Compound & System & Functional & Remark & Lower bound on the transition state's imaginary frequency [cm-1] \\
\hline
α-cristobalite SiO2(101) with 4.9 single silanols per nm² & reaction O-H* + GeMe4 → O-GeMe3* + CH4 (first ligand exchange), 1.63 nm² cell & r2SCAN+rVV10 & so low a frequency is only rough & 116 \\